DFT results

ωB97M-V//r²SCAN+rVV10 gives the reaction Ru(dmbd)(CO)3 → Ru(dmbd)(CO)2* + CO (Ru(dmbd)(CO)3 = tricarbonyl(2,3-dimethylbutadiene)ruthenium) at a full inhibitor layer of acetylacetone (enol) (bound by Hacac + NH2* → C5H7O2* + NH3; 3.4 per nm²), less one molecule per cell, on amorphous Si3N4 with 4.3×10¹⁴ cm⁻² NH2 and 4.3×10¹⁴ cm⁻² NH (1.16 nm² supercell) (remark: not checked against measurements; a higher saddle may lie on the way; a spectator ligand has slipped on or left its metal; from a constrained structure, not a true saddle; its edge-sharing tetrahedra may be unusually reactive; one patch of a glass that a learned potential made; the constraint may raise the top; the slab has a lower form; the true top may be higher) a transition-state energy referenced to the reactants at infinite separation of 2.70 eV, a surface reaction barrier starting from the adsorbed state of 3.56 eV and a change in transition-state energy due to the inhibitor (inhibited − uninhibited, most favorable site on each) of 1.45 eV. optB88-vdW//r²SCAN+rVV10 gives the reaction [C2H3O2]* + WCl5 → Cl* + [C2H3O2]WCl4* at a full inhibitor layer of acetic acid (bound by AcOH + OH* → C2H3O2* + H2O; 5.4 per nm²) on amorphous Al2O3 with 7.2 OH/nm² (1.11 nm² supercell) (remark: not checked against measurements; from a constrained structure, not a true saddle; one patch of a glass that a learned potential made; the reference layer relaxed to a lower form; the slab has a lower form) a transition-state energy referenced to the reactants at infinite separation of 0.81 eV and a surface reaction barrier starting from the adsorbed state of 2.21 eV. rev-vdW-DF2 on r²SCAN+rVV10 geometries gives the reaction Si-O + CH3OH → Si-OCH3 + H-O of one molecule with one Si-O bond in OSG (SiCOH) with two methyl groups per three Si atoms (modeled as Si27C18O45H54) (single typical site: bond length 1.62 Å, Si under attack with 4 O neighbors, departing O with 2 Si neighbors and a bond angle of 139°) (remark: barely checked against measurements; the glass is a bond-switching model; probably about 0.2 eV too low, to judge by coupled cluster on molecules) a barrier height ΔE‡ relative to the infinitely separated molecule and glass of 1.32 eV and an activation energy relative to the molecule's lowest-energy state next to the bond of 1.79 eV. rev-vdW-DF2 on r²SCAN+rVV10 geometries gives the reaction Si-CH3 + NH3 → Si-NH2 + CH4 of one molecule with one Si-CH3 bond in hydrogenated amorphous silicon carbide (SiC:H) with 42% H (modelled as Si40C44H60) (at one 1.89 Å bond picked as typical, with the attacked Si bonded to 4 C, and the leaving C to 3 H and 1 Si at angles of 104°, 109° and 122° to the bond) (remark: barely checked against measurements; the glass is a bond-switching model; probably about 0.2 eV too low, to judge by coupled cluster on molecules) a barrier height ΔE‡ relative to the infinitely separated molecule and glass of 2.38 eV and an activation energy relative to the molecule's lowest-energy state next to the bond of 2.68 eV. r²SCAN+rVV10 predicts that the reaction O-[C5H13O2Si]* + MoOCl4 → O-MoCl4(O[C5H13O2Si])* at a full inhibitor layer of trimethoxy(propyl)silane (bound by Si(nPr)(OMe)3 + H* → SiC5H13O2* + CH4O; 2.8 per nm²), less one molecule per cell, on amorphous SiO2 with 4.1 OH per nm² (1.45 nm² cell) (remark: not checked against measurements; an unconfirmed saddle; one patch of a glass that a learned potential made; the slab has a lower form) has a transition-state energy referenced to the reactants at infinite separation of 1.51 eV and a surface reaction barrier starting from the adsorbed state of 2.56 eV. r²SCAN+rVV10 gives the reaction O-H* + SiMe3(NMe2) → O-SiMe3* + HNMe2 (first ligand exchange) on hexagonal wurtzite ZnO(0001) surface hydroxylated with 5.6 bridge-bonded OH per nm² (1.08 nm² surface cell) (remark: this method missed its lab check on barriers; a higher saddle may lie on the way; the polar slab has an unscreened field) an apparent barrier referenced to separated reactants of 0.05 eV and a backward barrier from the adsorbed products of 1.51 eV. optB88-vdW//r²SCAN+rVV10 predicts that the reaction Ru(EtCp)2 → C14H17Ru* + H* (by C-H scission, and then H2O leaves to the gas; Ru(EtCp)2 = bis(ethylcyclopentadienyl)ruthenium) at a full inhibitor layer of acetic acid (bound by AcOH + OH* → C2H3O2* + H2O; 5.6 per nm²), less one molecule per cell, on Cu2O(100) with 5.6 bridging OH per nm² (a model of copper's native oxide) (1.43 nm² cell) (remark: not checked against measurements) has a transition-state energy referenced to the reactants at infinite separation of 1.05 eV, a surface reaction barrier starting from the adsorbed state of 1.99 eV, a change in transition-state energy due to the inhibitor (inhibited − uninhibited, most favorable site on each) of 0.56 eV, a reaction energy from the separated reactants to the adsorbed products of 0.46 eV and an overall energy change of reaction from isolated reactants to isolated products of 1.46 eV. rev-vdW-DF2//r²SCAN+rVV10 gives the reaction [C5H4N]* + Hf(NMe2)4 → NMe2* + [C5H4N]Hf(NMe2)3* (Hf(NMe2)4 = tetrakis(dimethylamido)hafnium) at a full inhibitor layer of pyridine (bound by pyridine → C5H4N* + ½ H2; 4.5 per nm²) on TiN(100) (clean surface) (1.78 nm² supercell) (remark: not checked against measurements; from a constrained structure, not a true saddle) a transition-state energy referenced to the reactants at infinite separation of 5.43 eV and a surface reaction barrier starting from the adsorbed state of 6.00 eV. r²SCAN+rVV10 predicts that the reaction O-H* + Ru(tmm)(CO)3 → O-Ru(CO)3(tmm·H)* (Ru(tmm)(CO)3 = tricarbonyl(trimethylenemethane)ruthenium) at a full inhibitor layer of acetylacetone (enol) (bound by Hacac + OH* → C5H7O2* + H2O; 2.0 per nm²), less one molecule per cell, on amorphous TiO2 with 4.1 OH/nm² (1.46 nm² supercell) (remark: not checked against measurements; one patch of a glass that a learned potential made) has a transition-state energy referenced to the reactants at infinite separation of 0.38 eV, a surface reaction barrier starting from the adsorbed state of 1.16 eV, a change in transition-state energy due to the inhibitor (inhibited − uninhibited, most favorable site on each) of 0.09 eV and a reaction energy from the separated reactants to the adsorbed products of -0.52 eV. r²SCAN+rVV10 predicts that the reaction Ru(tmm)(CO)3 → Ru(tmm)(CO)2* + CO* (Ru(tmm)(CO)3 = tricarbonyl(trimethylenemethane)ruthenium) at a full inhibitor layer of butanethiol (bound by BuSH → C4H9S* + ½ H2; 5.9 per nm²) on bare Mo(110) surface (1.54 nm² supercell) (remark: not checked against measurements; from a constrained structure, not a true saddle; the inhibitors move aside, over an unknown barrier) has a transition-state energy referenced to the reactants at infinite separation of 2.89 eV, a surface reaction barrier starting from the adsorbed state of 3.27 eV and a change in transition-state energy due to the inhibitor (inhibited − uninhibited, most favorable site on each) of 8.24 eV. r²SCAN+rVV10 gives the reaction HfCl4 → HfCl3* + Cl* at a full inhibitor layer of butanethiol (bound by BuSH → C4H9* + S* + ½ H2; 2.7 per nm²), less one molecule per cell, on bare W(110) surface (1.48 nm² supercell) (remark: not checked against measurements; an unconfirmed saddle) a transition-state energy referenced to the reactants at infinite separation of -2.31 eV and a change in transition-state energy due to the inhibitor (inhibited − uninhibited, most favorable site on each) of 0.71 eV. RPBE//r²SCAN+rVV10 gives the reaction Ru(chd)(CO)3 → Ru(chd)(CO)2* + CO* (Ru(chd)(CO)3 = tricarbonyl(1,3-cyclohexadiene)ruthenium) on bare Cu(111) surface (0.88 nm² supercell) (remark: r2SCAN+rVV10 missed its lab check on barriers) a transition-state energy referenced to the reactants at infinite separation of 1.64 eV. rev-vdW-DF2//r²SCAN+rVV10 predicts that the reaction [C5H7O2]* + Ru(tmm)(CO)3 → [C5H7O2]Ru(tmm)(CO)2* + CO (Ru(tmm)(CO)3 = tricarbonyl(trimethylenemethane)ruthenium) at a full inhibitor layer of acetylacetone (enol) (bound by Hacac + OH* → C5H7O2* + H2O; 2.8 per nm²) on native cobalt oxide, modelled as wurtzite CoO(0001) with 5.7 bridging OH/nm² (1.40 nm² supercell) (remark: not checked against measurements; from a constrained structure, not a true saddle; other bonds change too; this method nearly closes the oxide's gap) has a transition-state energy referenced to the reactants at infinite separation of 4.20 eV and a surface reaction barrier starting from the adsorbed state of 4.71 eV. r²SCAN+rVV10 gives the reaction MoCl5 → MoCl4* + Cl* at a full inhibitor layer of ethanol (bound by EtOH + OH* → C2H5O* + H2O; 5.9 per nm²) on amorphous HfO2 with 6.7 OH/nm² (1.19 nm² supercell) (remark: not checked against measurements; from a constrained structure, not a true saddle; one patch of a glass that a learned potential made) a transition-state energy referenced to the reactants at infinite separation of 0.44 eV, a surface reaction barrier starting from the adsorbed state of 1.13 eV and a change in transition-state energy due to the inhibitor (inhibited − uninhibited, most favorable site on each) of 3.02 eV. rev-vdW-DF2//r²SCAN+rVV10 gives the reaction Hf(NMe2)4 → HfC8H24N4(H2)* (in which the surface's O-H bond parts, with what it took from the surface in brackets; Hf(NMe2)4 = tetrakis(dimethylamido)hafnium) at a full inhibitor layer of bis(dimethylamino)dimethylsilane (bound by SiMe2(NMe2)2 + H* → SiC4H12N* + C2H7N; 3.1 per nm²), less one molecule per cell, on amorphous Ta2O5 with 4.7 OH per nm² (1.27 nm² cell) (remark: not checked against measurements; a lower path may exist; from a constrained structure, not a true saddle; one patch of a glass that a learned potential made; the slab has a lower form) a transition-state energy referenced to the reactants at infinite separation of 0.14 eV and a surface reaction barrier starting from the adsorbed state of 0.78 eV. r²SCAN+rVV10 gives the reaction [C2H3O2]* + Ru(dmpd)2 → dmpd* + [C2H3O2]Ru(dmpd)* (Ru(dmpd)2 = bis(2,4-dimethylpentadienyl)ruthenium) at a full inhibitor layer of acetic acid (bound by AcOH → C2H3O2* + ½ H2; 7.6 per nm²), less one molecule per cell, on bare Ru(0001) surface (1.57 nm² supercell) (remark: not checked against measurements; from a constrained structure, not a true saddle) a transition-state energy referenced to the reactants at infinite separation of 4.85 eV and a surface reaction barrier starting from the adsorbed state of 5.45 eV. r²SCAN+rVV10 predicts that the reaction Ru(tmm)(CO)3 → Ru(tmm)(CO)2* + CO* (Ru(tmm)(CO)3 = tricarbonyl(trimethylenemethane)ruthenium) at a full inhibitor layer of bis(dimethylamino)dimethylsilane (bound by SiMe2(NMe2)2 → SiC6H17N2* + ½ H2; 1.2 per nm²), less one molecule per cell, on bare Pt(111) surface (1.67 nm² supercell) (remark: not checked against measurements) has a transition-state energy referenced to the reactants at infinite separation of -3.78 eV, a surface reaction barrier starting from the adsorbed state of 0.26 eV, a change in transition-state energy due to the inhibitor (inhibited − uninhibited, most favorable site on each) of -0.09 eV and a reaction energy from the separated reactants to the adsorbed products of -4.19 eV. rev-vdW-DF2 on r²SCAN+rVV10 geometries gives the reaction P-O + H2 → P-H + H-O of one molecule with one P-O bond in borophosphosilicate glass with three B and two P to 14 Si (modelled as Si28B6P4O75) (at one 1.56 Å bond picked as typical, with the attacked P bonded to 4 O, and the leaving O to 1 P and 1 Si at an angle of 147° to the bond) (remark: barely checked against measurements; the glass is a bond-switching model; probably about 0.2 eV too low, to judge by coupled cluster on molecules; the highest of 2 saddles; the H passes by way of another atom; a higher saddle may lie on the way) a barrier height ΔE‡ relative to the infinitely separated molecule and glass of 2.19 eV and an activation energy relative to the molecule's lowest-energy state next to the bond of 2.32 eV. r²SCAN+rVV10 gives the reaction Si-O + H2O → Si-OH + H-O of one molecule with one Si-O bond in Si2N2O (amorphous) (averaged over 3 representative bonds) (remark: barely checked against measurements; a learned potential made the glass; probably about 0.2 eV too low, to judge by coupled cluster on molecules; at some sites the attacked bond doesn't fully break) a barrier height ΔE‡ relative to the infinitely separated molecule and glass of 2.22 eV. ωB97M-V//r²SCAN+rVV10 gives the reaction O-H* + Hf(NMe2)4 → O-Hf(NMe2)3* + HNMe2 (Hf(NMe2)4 = tetrakis(dimethylamido)hafnium) at a full inhibitor layer of (dimethylamino)trimethylsilane (bound by SiMe3(NMe2) + H* → SiC3H9* + C2H7N; 3.0 per nm²), less one molecule per cell, on hydroxylated ZrO2(-111) in the monoclinic phase, with 4.5 bridging OH/nm² (1.33 nm² supercell) (remark: not checked against measurements) a transition-state energy referenced to the reactants at infinite separation of -0.51 eV, a surface reaction barrier starting from the adsorbed state of 0.56 eV, a change in transition-state energy due to the inhibitor (inhibited − uninhibited, most favorable site on each) of 2.12 eV, a reaction energy from the separated reactants to the adsorbed products of -1.40 eV and an overall energy change of reaction from isolated reactants to isolated products of -1.32 eV.